Simulation summary

formula; space group; functional; remark; E_f [eV per atom]
CGe; #119; PBEsol; -; 0.87
Pd₃V; #221; AM05; "not the ground state; doubtful: it includes the strain energy of another functional's geometry"; -0.22
HgPbSe2; P3m1; PBE+D3; -; -0.34
LaNaSi₄; #47; PET-MAD-S 1.6 (machine-learned potential); -; -0.32